Calculated properties

compound; system; functional; shortest C-Ti bond length between adsorbate and surface [Å]; shortest C-N bond length between adsorbate and surface [Å]; largest C-H bond length change upon adsorption [Å]
CH2 adsorbed on bare TiN(100); coverage 0.86 per nm², intact; r2SCAN+rVV10; 2.16; 1.46; 0.032